First-principles data

[r2SCAN+rVV10] amorphous SiO2 surface bearing 4.1 OH groups per nm², reaction [C2H2N3]* + HfCl4 → Cl* + [C2H2N3]HfCl3 at a full inhibitor layer of 1,2,4-triazole (bound by triazole + OH* → C2H2N3* + H2O; 3.4 per nm²), 1.45 nm² cell (remark: an unconfirmed saddle; one patch of a glass that a learned potential made; the slab has a lower form): Hf–N distance of the forming or breaking bond in the activated complex = 2.45 Å, Cl–Si distance of the forming or breaking bond in the activated complex = 2.13 Å, Hf–Cl distance of the forming or breaking bond in the activated complex = 2.76 Å, N–Si distance of the forming or breaking bond in the activated complex = 2.50 Å
[r2SCAN on r2SCAN+rVV10 geometries] a-SiCN:H (21 at.% H, Si46N32C26H28), one H2 molecule, at one cell's lowest site, centred 2.16 Å from the nearest atom of the undisturbed glass, closest contact H to H 2.15 Å (remark: not checked against measurements; the glass is a bond-switching model; for the intact gas, which may also react with the glass): solution energy E_sol (gas-phase reference, negative = bound) = -0.06 eV
[CCSD(T)//ωB97X-D3(BJ)] gas-phase dissociative ionization e⁻ + GaMeF2 → GaMeF + F⁺ + 2 e⁻ (remark: not checked against measurements): 0 K thermochemical limit for the reaction = 22.91 eV
[r2SCAN+rVV10] Ga_Al at the 180° (10-10) domain wall in wurtzite AlN, the zigzag inversion boundary IDB*, charge 0, one defect per 185 Å² of wall, wall moving held flat (remark: not checked against measurements): ΔE‡ of the domain-wall step through the defect, easier direction = 6.072 eV, energy barrier for the domain wall to step through the defect in the harder direction = 6.094 eV, overall energy barrier for the domain wall to pass the defect, easier direction = 6.142 eV, overall migration barrier of the domain wall past the defect in the harder direction = 6.143 eV, DW migration barrier, defect-free, same wall area = 6.034 eV
[RPBE//rev-vdW-DF2] step with initial state cyclo[C(C(C)(CH3))CHCHC(CO)CHCH]* and final state cyclo[C(C(C)(CH2))CHCHC(CO)CHCH]* + H* on Ru (10-11) (remark: not checked against measurements): energy change of the surface reaction, each species adsorbed on its own = -0.06 eV
[RPBE//rev-vdW-DF2] ZrAl3 (I4/mmm), (103) surface, outer planes as cut: Al/Al/Al/Al at depths of 0.0/0.4/0.8/1.2 Å, number 1 by rising energy of 2 such terminations, which differ deeper down, axes: 4.0 × 4.0 × 17.3 Å (remark: not checked against measurements): E_vac − E_F = 4.23 eV; vs expt.: ZrAl3 (phase not stated): work function 3.31 eV (1400 K, approximate)
[B3LYP-D4/C-PCM] third intermediate in the aqueous cleavage of the Si-Si bond of SiH(OSiH3)2-SiH3 (a cluster model of silicon's native oxide) by F⁻, 3 further explicit waters, etchant at 1 mol/L, associative path; at this point: with the bond broken and a new group on the center: Si–Si distance to the leaving group = 4.411 Å, Si–F bond distance (new bond) = 1.682 Å, angle between the newly formed bond and the leaving-group bond = 137 degrees
[LDA] Ga-doped tetragonal (P42/nmc) Hf0.5Zr0.5O2 with Ga on 6.25% of cation sites and compensating vacancies on 1.56% of O sites, clamped to the polar phase's (111) plane at +3% biaxial strain, in its own lowest orientation, one quasi-random Hf15Zr15Ga2O63 cell (remark: not checked against measurements; the tetragonal cell is distorted, and is tetragonal only on average): smallest of the three pseudocubic lattice parameters = 5.054 Å, intermediate-length cell edge in the pseudocubic setting = 5.061 Å, longest pseudocubic lattice parameter = 5.181 Å
[ωB97M-V] gas-phase reaction BiH2Cl → BiH + HCl (remark: not checked against measurements; the products need a change of spin): Δ‡H at 298 K (one step) = 143.3 kJ/mol, Δ‡G (one step, 298 K, 1 bar) = 141 kJ/mol, Δ‡G (one step, 500 K, 1 bar) = 140 kJ/mol, Δ‡G (one step, 700 K, 1 bar) = 139 kJ/mol, entropy of activation at 298 K and 1 bar (one step) = 8 J/(mol K)
[ωB97X-D3(BJ)] protonolysis channel of the gas-phase TaF5 + (CH3)3CNH2 reaction leading to Ta((CH3)3CNH)F4 + HF: reaction entropy ΔS_r (298 K, 1 bar) = -23.2 J/(mol K), zero-point vibrational energy contribution to the heat of reaction = -8.4 kJ/mol
[PBEsol] H diffusion along the coincidence interface of Ru(0001) with Ti-terminated TiN(111), matched at 16:13 surface cells, rotated by 13.9°, TiN strained by 0.3% and 0.3% (remark: the same calculation in r2SCAN missed its lab check; an idealized interface): energy barrier for interstitial hydrogen migration parallel to [2-1-10] = 0.69 eV, energy barrier for interstitial hydrogen migration parallel to [01-10] = 0.69 eV
[scalar-relativistic r2SCAN] Cr + Zn system (two neutral atoms in free space), lowest electronic state found, spin-unrestricted: N_α − N_β at R = 0.25 Å = 2, N_α − N_β at R = 0.3 Å = 2, N_α − N_β at R = 0.35 Å = 2, N_α − N_β at R = 0.4 Å = 2, N_α − N_β at R = 0.45 Å = 2, N_α − N_β at R = 0.6 Å = 2
[ωB97X-D3(BJ)] gaseous SnMeI⁻, doublet, anion of: iodo(methyl)tin: charge on the Sn atom from Hirshfeld population analysis (HPA) = -0.24 e, methyl ligand Hirshfeld charge q(Me) = -0.31 e, charge on the I atom from Hirshfeld population analysis (HPA) = -0.45 e, Hirshfeld spin on Sn = 0.87, sum of Hirshfeld atomic spin populations over the methyl ligand = 0.07, Hirshfeld spin on I = 0.07
[B3LYP-D4/C-PCM] the third intermediate in the aqueous cleavage of the Si-O bond of Si(OH)F2-OSiH3 (a cluster model of SiO2) by HF2⁻, 2 further explicit waters, etchant at 1 mol/L, associative path; at this point: adduct: distance between the central Si and the leaving O = 1.970 Å
[r2SCAN-D4//ωB97X-D3(BJ)] gas-phase ion-pair formation e⁻ + Ir(dmae)2 → Ir(dmae)⁻ + dmae⁺ (rearranged) + e⁻, dmae: 2-dimethylaminoethoxo (remark: not checked against measurements; a ground state's spin is unsure): 0 K thermochemical limit for the reaction = 10.06 eV
[rev-vdW-DF2//r2SCAN+rVV10] amorphous MoO3 with 4.1 OH/nm² (model of the native oxide on Mo), reaction OH* + BuSH → SBu* + H2O (BuSH = butanethiol), 1.46 nm² cell (remark: r2SCAN+rVV10 missed its lab check on barriers; one patch of a glass that a learned potential made): barrier height measured from the adsorbed state = 0.85 eV, ΔE_TS (vs. separated reactants) = 0.03 eV